DFT results

Compound & Case & Functional & Remark & Difference in vacancy-mediated diffusion activation energy from W self-diffusion, taken as barrier difference less vacancy binding energy [eV] \\
\hline
antimony in place of an tungsten atom in amorphous W64B20N16 & arithmetic mean over sites & RPBE on r2SCAN geometries & not checked against measurements; a learned potential made the glass; other atoms move most in some hops; some hops don't start from their lowest state; some hops differ from the host atom's; only 2 sites gave a value; sites were chosen for an easy hop of the host's atom & -1.55 \\